PET-OMat-S (machine-learned potential) run on CrFe (Pm-3m) finished: ΔH_mix from the Im-3m end members Cr and Fe = 158.4 meV atom⁻¹